Simulation summary

Formula; Space group; System; Functional; Remark; Result
the reaction CH3CCH2N(CH3)CH3* → N(CH3)2* + CH3CCH2* on Al-terminated NiAl(100); -; -; rev-vdW-DF2; not checked against measurements; Δ_rE for separately adsorbed species -0.66 eV
non-crystalline In–Ga–Zn oxide with [In]:[Ga]:[Zn] = 2:1:3; -; "Zn atom (bonded to 4 O; 3.70 Å from the defect) at an O vacancy (charge 0; the missing O was bonded to 2 In and 2 Zn; nearest metals In at 1.3 Å, Zn at 2.1 Å, In at 2.4 Å, Zn at 3.1 Å and Zn at 3.1 Å)"; HSE06 on r2SCAN geometries; "such values missed their lab check; a learned potential made the glass"; ⁶⁷Zn quadrupole coupling constant (C_Q) 30.2 MHz
SiCl₃I/CoSi₂(110) with mixed Co/Si termination; -; -; rev-vdW-DF2; -; "nearest-neighbour I_ads–Co_surf distance 2.68 Å; Cl-Si bond length of the adsorbed species 2.04 Å; Si-I bond length of the adsorbed species 2.49 Å"
reaction SiH3N(CH3)2* → N(CH3)2* + SiH3* on Si-terminated IrSi(011) (axes b < a < c) precovered with 5.1 F per nm²; -; surface cell area 1.57 nm²; harmonic transition-state theory on RPBE//rev-vdW-DF2; "it may split as it lands; the surface itself rearranges; only an estimate, as no saddle converged; may be too fast, as any rise to the separated fragments isn't counted"; "200 °C forward rate constant, log10(k/s⁻¹) -2.1; 300 °C forward rate constant, log10(k/s⁻¹) 0.4; 400 °C forward rate constant, log10(k/s⁻¹) 2.1"
gallium dangling bond back-bonded to three nitrogen atoms near the interface of HfO₂ with the (0001) surface of GaN; -; 0.7 Å into the GaN from interface 1, the Ga face, (0001), of GaN against HfO2, total charge 0, reaction: Ga• + HF → Ga-F + H; DFT-HSE06; "one path at one site in one model; not checked against measurements"; ΔE(∞), reactants and products each at infinite separation 0.18 eV
monoclinic HfO₂; P2₁/c; tantalum–silicon defect pair (Ta_{Hf}–Si_{Hf}), global-minimum configuration found for each charge state; DFT-r2SCAN; "the supercell may bias an open shell's anisotropy; not checked against measurements"; "formation energy sensitivity to equibiaxial tensile strain in the (001) plane for the defect with charge 0, ∂E_form/∂ε 101 meV/%; dE_f/dε (uniaxial stress ∥ [100], tensile ε > 0, q = 0) -24 meV/%"
beta-Si₃N₄; P6₃/m; interstitial sodium (Naᵢ), +1 charge state, 1 × 10²⁰ defects per cm³, excluding scattering by free carriers, isotropic average; PBEsol (partly with r2SCAN force constants) + T-matrix and Boltzmann transport; "the same calculation in r2SCAN missed its lab check on dopants that give free carriers; the defect's scattering is probably a little low; this method makes the pure crystal's conductivity far too high; rough, as an atom is too loosely held to be harmonic"; "lattice thermal conductivity at 300 K with a boundary scattering length of 20 nm 20.7 W/m·K; lattice thermal conductivity at 300 K with a boundary scattering length of 100 nm 46.9 W/m·K; lattice thermal conductivity at 300 K with a boundary scattering length of 1000 nm 88.3 W/m·K"
gaseous InHF; -; name: fluorohydridoindium; binary-encounter-Bethe (BEB) theory on G0W0 levels//ωB97X-D3(BJ); not checked against measurements; "ionization rate constant K_iz for Maxwellian electrons at T_e = 2 eV 1.9e-16 m³/s; ionization rate constant K_iz for Maxwellian electrons at T_e = 3 eV 1.3e-15 m³/s; ionization rate constant K_iz for Maxwellian electrons at T_e = 5 eV 7.8e-15 m³/s; ionization rate constant K_iz for Maxwellian electrons at T_e = 10 eV 3.9e-14 m³/s"
hexagonal GeO₂; -; yttrium–fluorine defect pair (Y_{Ge}–F_{O}), charge 0, atom: Y with 3 O at 2.07 to 2.08 Å and 1 F at 2.21 Å, part of the defect; PBEsol ΔSCF on r2SCAN geometries; such values missed their lab check, which had only other elements; ΔE_B(Y 3d) relative to Y_Ge (q = -1) 1.28 eV
Pca2₁ ZrO₂ with Sr on 6.25% and Nb on 12.5% of the cation sites; -; zero external stress, single Zr₂₆Nb₄Sr₂O₆₄ SQS cell, concerted ferroelectric switching by O migration across the cation layers via Pbcm; HSE06 on r2SCAN+rVV10 geometries; -; calculated energy band gap (at the transition state) 4.09 eV
gaseous InH2(PH3); -; name: dihydrido(phosphine)indium; binary-encounter-Bethe (BEB) theory on G0W0 levels//ωB97X-D3(BJ); this method missed its lab check; peak electron-impact TICS 10.9 Å²
monoclinic HfO2(010) between W(110) electrodes; -; "W atom (bonded to 10 W at 2.64 to 3.15 Å and 1 Hf at 3.18 Å; 3.8 Å from the defect's centre; in the electrode's outer plane) at C on O's site (1.4 Å outside the electrode's outer plane) in a stack"; r2SCAN ΔSCF; "atoms' shifts narrowly missed their lab check; one small model of the interface; atoms move off their sites"; defect-induced shift in the W 4f binding energy of the same atom -0.49 eV
the aqueous cleavage of the Si-N bond of SiF3-NHSi(CH3)3 (a cluster model of SiCN) by HF; -; 3 further explicit waters, etchant at 1 mol/L, associative path; r2SCAN-D4/SMD//B3LYP-D4; this method missed its lab check; "relative Gibbs free energy of transition state 4 at 25 °C (Si–N bond cleavage and H transfer, separated reactants = 0) 5.7 kJ mol⁻¹; relative Gibbs energy of the post-reaction complex (25 °C, separated reactants as zero) -78.3 kJ mol⁻¹"
zinc-blende GaAs; -; vacancy–tin defect pair (Vac_{Ga}–Sn_{Ga}), charge -1, spin 1/2, about C1 symmetry, nucleus: As with 4 Ga at 2.45 to 2.48 Å, 4.07 Å from the atom with the most spin, the higher in isotropic coupling's size of 2 such; DD-PBE0 on HSE06 geometries; "probably depends on the cell's size; sensitive to the k-mesh"; "arsenic-75 quadrupolar coupling constant C_Q 10.8 MHz; N↑ − N↓ in the atom's Voronoi cell 0.046 electrons"
isolated W_ad on Rh(111) with a 1/4 ML N adlayer; -; -; r2SCAN+rVV10; "not checked against measurements; the slab's magnetism may be an artefact; the added element's arrangement is assumed"; adatom migration barrier for hopping in the most favourable direction 1.506 eV
MgO; Fm3̄m; interstitial nickel (Niᵢ), lowest-energy state along the hop path; DFT-r2SCAN; "a rival form or path lies close; not checked against measurements"; "V_rel (q = +2, E_F = VBM) 23.6 Å^3; relaxation volume ΔV_rel of the +2 charge state, Fermi energy at the conduction band edge 43.2 Å^3"
one Ti atom adsorbed on the Ag(111) slab with an applied equibiaxial tensile strain of 3%; -; -; r2SCAN+rVV10; not checked against measurements; adatom migration barrier for hopping in the most favourable direction 0.027 eV
a C vacancy near the interface of SiO2 on 4H-SiC(11-20); -; 2.3 Å into the 4H-SiC from interface 1, at a site bonded to 4 Si; TASK; "one site in one model; the carrier is trapped on other atoms nearby; involves a charge that breaks a bond of the interface's own; the same calculation in HSE06 missed its lab check"; "effective correlation energy U_eff at charge state +1 1.30 eV; effective correlation energy U_eff at charge state 0 1.18 eV; effective correlation energy U_eff at charge state -1 0.77 eV"
monoclinic ZrO₂; -; tantalum–aluminum defect pair (Ta_{Zr}–Al_{Zr}), charge +1, spin 1/2, about C1 symmetry, nucleus: Al with 6 O at 1.85 to 2.07 Å, part of the defect, 2.07 Å from the atom with the most spin; DD-PBE0 on HSE06 geometries; "a lower, rearranged state exists; the isotropic part lacks core polarization"; "a_iso(²⁷Al) -16.7 MHz; b(²⁷Al) = (A_∥ − A_iso)/2 0.87 MHz"
polar orthorhombic HfO₂ (No. 29) with Y on 12.5% of cation sites, filling adjacent cation planes perpendicular to the b axis one after another, and compensating vacancies on 3.12% of O sites; -; Hf₂₈Y₄O₆₂ supercell, cell shape and volume relaxed to zero stress; DFT-HSE06; not checked against measurements; calculated energy band gap (counting any defect levels) 5.43 eV
tetragonal (P42/nmc) Hf0.5Zr0.5O2 with N on 3.12% of the anion sites and compensating vacancies on 1.56% of the O sites; -; clamped to the polar phase's (111) plane at 0% biaxial strain, in its own lowest orientation, one quasi-random Hf16Zr16O61N2 cell; DFT (LDA); not checked against measurements; "shortest axis of the pseudocubic unit cell 5.025 Å; intermediate axis length of the pseudocubic unit cell 5.036 Å; long-axis lattice parameter of the pseudocubic cell 5.099 Å"
planar-constrained hexagonal h-ZnO with 4.17% of the cations replaced by Li and 4.17% by Al; -; no applied stress, one SQS realization with cell contents Zn₄₄Li₂Al₂O₄₈; DFT-r2SCAN; not checked against measurements; energy referenced to the wurtzite polymorph 107.3 meV per formula unit
monoclinic Ga₂O₃; -; nickel substitutional on gallium (Ni_{Ga}), octahedral Ga site, +1 charge state, free-carrier scattering neglected, defect concentration 1×10²⁰ cm⁻³; HSE06 (partly with r2SCAN force constants) + T-matrix and Boltzmann transport; "the same calculation in r2SCAN missed its lab check on dopants that give free carriers; the change in the bonds probably reaches beyond the atoms calculated"; "average defect scattering rate of 1.5 THz phonons from mass contrast alone 0.011 ns⁻¹; average defect scattering rate of 2 THz phonons from mass contrast alone 0.040 ns⁻¹; average defect scattering rate of 3 THz phonons from mass contrast alone 0.21 ns⁻¹; average defect scattering rate of 4 THz phonons from mass contrast alone 1.9 ns⁻¹; average defect scattering rate of 6 THz phonons from mass contrast alone 3.0 ns⁻¹"
amorphous In-Zn oxide (In:Zn = 1:3); -; "Zn atom (bonded to 3 O; to 4 O without the defect; 1.89 Å from the defect) at an O vacancy with one H 3.4 Å away (charge -1; as H on metal; the missing O was bonded to 4 Zn; the metals nearest to the vacant site are In at 1.8 Å, Zn at 1.9 Å, Zn at 1.9 Å, Zn at 2.7 Å and Zn at 3.1 Å)"; HSE06 on r2SCAN geometries; "such values missed their lab check; a learned potential made the glass; it may ionize in a larger cell; metals trap two of the electrons, and in HSE06 such forms are almost never as stable as charge +1"; ⁶⁷Zn quadrupole coupling constant (C_Q) 27.7 MHz
amorphous Al2O3 with 7.2 OH per nm²; -; C atom (bonded to 2 H, N and C) of intact adsorbed EtNH2, coverage 0.90 per nm²; HSE06 ΔSCF on r2SCAN+rVV10 geometries; "one small patch, and a learned potential made the glass; the surface is metastable, as it has a lower form"; BE(C 1s) relative to E_vac of the surface prior to adsorption (single-line experimental calibration) 291.77 eV
the reaction CH3CH(CH3)OH* → CH3C(CH3)OH* + H* on Ir(111) precovered with 2.5 Me-amd per nm²; -; 1.61 nm² cell, Me-amd: N,N'-dimethylacetamidinate; RPBE//rev-vdW-DF2; the reactant is unbound in this method, so this means little; activation energy (E_a) relative to the adsorbed reactant state 1.59 eV
Ga dangling bond (back-bonds to two As and one O) near Al₂O₃ on In₀.₅Ga₀.₅As(001) with a cation-terminated surface; -; 0.5 Å into the In0.5Ga0.5As from interface 1, the upper cation-terminated (001) face of In0.5Ga0.5As against Al2O3, total charge 0, reaction: Ga-H + H2O → Ga-OH + H2; RPBE; "one path at one site in one model; not checked against measurements"; "relative energy of the initial configuration (zero: neutral passivated defect alone + gaseous H₂O) 0.22 eV; transition-state energy relative to the isolated neutral passivated site and gas-phase H₂O 1.31 eV"
a-In-Zn-O (cation ratio In:Zn = 1:2); -; "Zn atom (neighbours O at 1.96, 1.96 and 2.03 Å; H at 1.62 Å; nearest metal In at 2.80 Å; 1.62 Å from the defect) at an O vacancy holding one H (charge -1; as H on metal; the missing O was bonded to 2 In and 2 Zn; nearest metals In at 1.9 Å, Zn at 2.1 Å, Zn at 2.1 Å, In at 2.2 Å and Zn at 3.5 Å)"; HSE06 on r2SCAN geometries; "such values missed their lab check; a learned potential made the glass; it may ionize in a larger cell; metals trap two of the electrons, and in HSE06 such forms are almost never as stable as charge +1; the sign means little, as η is near 1"; "⁶⁷Zn quadrupole coupling constant (C_Q) -18.3 MHz; quadrupolar asymmetry parameter η_Q 0.95"
the reaction 8/3 Ti(CH3)Cl3(g) + 8/3 [Al(CH3)2Cl]2(g) → TiAl2(s) + 5/3 TiCl4(g) + 10/3 Al(CH3)Cl2(g) + 10 CH3(g); -; -; optB88-vdW//rev-vdW-DF2; this method missed its lab check, putting depositions too far uphill; "reaction energy without zero-point or thermal corrections 20.81 eV; reaction free energy at 200 °C with each gas at 1 bar 13.19 eV; reaction free energy at 300 °C with each gas at 1 bar 11.82 eV; reaction free energy at 400 °C with each gas at 1 bar 10.47 eV"
gaseous Mo(N(CH3)2)I3; -; -; ωB97X-D3(BJ); -; dipole moment μ 5.06 D
lead-doped 3C-SiC (F-43m) with [Pb_C] = 7.6×10²⁰ cm⁻³ (1.56% of that sublattice); -; periodic neutral impurities, r2SCAN lattice of the undoped host, spin-orbit coupling neglected; LAK on r2SCAN geometries; "not checked against measurements; other states lie between the host-like edges"; calculated energy gap between the highest occupied and lowest unoccupied bands of the doped cell on the k-point mesh 0.539 eV
otherwise H-terminated Si(110); -; "reaction Ga(CH3)2* + H* → GaCH3* + CH4(g) (elimination from an adsorbed fragment; the group's CH3 leaves with the other site's H, and its Ga atom bonds to that site) at two bonded surface atoms (Si-Ga(CH3)2 and Si-H), 1.25 nm² supercell"; HSE06-D3(BJ)//r2SCAN+rVV10; its k-points omit Γ, so the gap may be too wide; "calculated band gap of the thin slab before the reaction step (surface states included) 2.48 eV; pre-reaction HOMO level of the slab relative to E_vac -5.36 eV; E_LUMO − E_vac of the slab before reaction -2.88 eV; calculated energy gap of the thin slab including surface states at the reaction's saddle point 2.27 eV; calculated electronic gap of the thin slab model with its surface states following the reaction and release of any volatile product 2.27 eV; highest occupied orbital energy E_HOMO of the reacted slab (vacuum level at zero, any gaseous product desorbed) -4.95 eV"